Simulation summary

Q: What does r2SCAN+rVV10 shifted to the HSE06 gap give for orthorhombic CdCl2·H2O (Cmcm)?
A: The E_onset (direct absorption, α = 1/μm) is 5.16 eV, the calculated absorption edge offset above Eg is 0.65 eV, the E_onset (direct absorption, α = 10/μm) is 5.82 eV, the direct-transition absorption coefficient α(589 nm) is 0.00 per μm and the ideal solar cell efficiency for a 0.5 μm thick absorber with direct absorption only is 0.0 %.